Computed values

Formula & Symmetry & Case & Functional & Remark & Energy of formation [eV per atom] \\
\hline
ZrWTe8 & P422 & - & PBE & - & -0.27 \\
Ge$_2$Sc$_2$Se$_5$ & No. 164 & nanosheet, 1-layer & LDA & doubtful: it includes the strain energy of another functional's geometry & -1.06 \\